one-shot HSE06 on r2SCAN+rVV10 orbitals and geometries predicts that a free-standing (010) slab of monoclinic (P21/c) ZrO2 with 6 cation layers (HF uptake: 2 per 27 Å² per face) (remark: not checked against measurements; sensitive to the arrangement of H) has a change in ionisation energy from the bare film (from the bulk band edge, mean of both faces) of -0.47 eV.
one-shot HSE06 on r2SCAN+rVV10 orbitals and geometries gives an isolated slab with 5 metal-atom layers built from bulk P42/nmc Hf0.5Zr0.5O2 in the (101) orientation (indices defined for lattice constants 3.6, 3.6, 5.2 Å, hafnium and zirconium occupying alternate planes, double-sided adsorption with 1 HF per side in a 45 Å² cell) (remark: not checked against measurements; sensitive to the arrangement of H) a change in ionisation energy from the bare film (from the bulk band edge, mean of both faces) of 0.22 eV.
one-shot HSE06 on r2SCAN+rVV10 orbitals and geometries gives a polar o-phase (Pca21) HfO2 (100) film with 6 layers of metal ions and vacuum on both sides (polar axis [001], HCl-covered surfaces (1 HCl/25 Å² each)) (remark: not checked against measurements; sensitive to the arrangement of H) a change in ionisation energy from the bare film (from the bulk band edge, mean of both faces) of 0.45 eV.